First-principles data

Within a mean-field microkinetic model on r²SCAN+rVV10//rev-vdW-DF2 (worse than guessing on published processes), thermal ALD of Ni2Si on Ni-terminated δ-Ni2Si(100) (axes b < a < c) from Ni(dmap)2, then Si2Cl6, then H2 (doses: 10 Pa for 2 s then 100 Pa for 10 s then 100 Pa for 10 s, with 5 s purges, dmap: 1-dimethylamino-2-propoxide) (remark: this model missed its lab check; growth from the precursor alone may be false; the model has no sink for the precursor's carbon, so any that stays limits growth; no sign that the precursor is stable; some by-products' volatility is assumed; a dose's limit may be the assumed depth at some temperatures) is found to have a highest temperature of the ALD window, scanned from 50 to 400 °C of 400 °C.
Within a mean-field microkinetic model on r²SCAN+rVV10//rev-vdW-DF2 (worse than guessing on published processes), plasma-free ALD of Rh on Rh(111) with (C5H4Et)Rh(CO)2 pulsed first, O₂ second and NH₃ third (doses: 10 Pa for 2 s then 100 Pa for 10 s then 100 Pa for 10 s, with 5 s purges) (remark: this model missed its lab check; the model has no sink for the precursor's carbon, so any that stays limits growth; no sign that the precursor is stable; the slab's lower magnetic state isn't used) is found to have a highest temperature of the ALD window, scanned from 50 to 400 °C of 400 °C.
thermal atomic layer deposition of PtSi on the silicon-terminated PtSi(011) surface (lattice parameters b < a < c) from Pt(CH₂CHCH₂)₂ followed by SiH₄ and then H₂ (doses: 10 Pa for 2 s then 100 Pa for 10 s then 100 Pa for 10 s, with 5 s purges) was studied in a mean-field microkinetic model on RPBE//rev-vdW-DF2 (worse than guessing on published processes) (remark: this model missed its lab check; growth from the precursor alone may be false; the model has no sink for the precursor's carbon, so any that stays limits growth; no sign that the precursor is stable; saturation is unsure, as dense layers rebuild the surface), where its highest temperature of the ALD window, scanned from 50 to 400 °C equals 400 °C.
Within a mean-field microkinetic model on rev-vdW-DF2 (worse than guessing on published processes), Ir thermal ALD on Ir(111) with Ir(C₂H₄)₂(acac) as precursor and N₂O as co-reactant (doses: 10 Pa for 2 s then 100 Pa for 10 s, with 5 s purges, acac: acetylacetonate) (remark: this model missed its lab check; depends on steps whose barriers are unknown; the model has no sink for the precursor's carbon, so any that stays limits growth; no sign that the precursor is stable; the precursor may go on decomposing, so the real window may end far lower; the film may be impure; near this end, the outcome rests on a by-product's vapour pressure, which is very unsure) is found to have a highest temperature of the ALD window, scanned from 50 to 400 °C of 350 °C.
Within a mean-field microkinetic model on rev-vdW-DF2 (worse than guessing on published processes), a thermal ALD recipe for NiSi₂ that doses cyclopentadienyl allyl nickel and then SiH₂I₂ onto the Si-terminated NiSi₂(111) substrate (doses: 10 Pa for 2 s then 100 Pa for 10 s, with 5 s purges) (remark: this model missed its lab check; growth from the precursor alone may be false; the model has no sink for the precursor's carbon, so any that stays limits growth; no sign that the precursor is stable; some by-products' volatility is assumed; rests on which adsorbates are assumed to crowd each other; the precursor may go on decomposing, so the real window may end far lower; the film may be impure) is found to have a highest temperature of the ALD window, scanned from 50 to 400 °C of 400 °C.
Within a mean-field microkinetic model on optB88-vdW//rev-vdW-DF2 (worse than guessing on published processes), plasma-free (thermal) ALD of Mo on Mo(110) (pulse order: CpMo(CO)2(π-allyl), O₂, CH₃OH) (doses: 10 Pa for 2 s then 100 Pa for 10 s then 100 Pa for 10 s, with 5 s purges) (remark: this model missed its lab check; the precursor already loosens a ligand as it lands; the model has no sink for the precursor's carbon, so any that stays limits growth; no sign that the precursor is stable; saturation is unsure, as dense layers rebuild the surface; the window has gaps) is found to have a highest temperature of the ALD window, scanned from 50 to 400 °C of 400 °C.
thermal atomic layer deposition of ruthenium on Ru(0001) from CpRu(CO)2CH3 followed by O₃ and then H₂ (doses: 10 Pa for 2 s then 100 Pa for 10 s then 100 Pa for 10 s, with 5 s purges) was studied in a mean-field microkinetic model on RPBE//rev-vdW-DF2 (worse than guessing on published processes) (remark: this model missed its lab check; the model has no sink for the precursor's carbon, so any that stays limits growth; no sign that the precursor is stable; near this end, etching may be this functional's error), where its highest temperature of the ALD window, scanned from 50 to 400 °C equals 350 °C.
Within a mean-field microkinetic model on RPBE//rev-vdW-DF2 (worse than guessing on published processes), thermal ALD of RhSi on Si-terminated MnP-type RhSi(011) (b < a < c) using [RhCl(CO)₂]2 followed by Si₂H₆ (doses: 10 Pa for 2 s then 100 Pa for 10 s, with 5 s purges) (remark: this model missed its lab check; growth from the precursor alone may be false; the model has no sink for the precursor's carbon, so any that stays limits growth; no sign that the precursor is stable; some by-products' volatility is assumed; saturation is unsure, as dense layers rebuild the surface; a dose's limit may be the assumed depth at some temperatures) is found to have a highest temperature of the ALD window, scanned from 50 to 400 °C of 400 °C.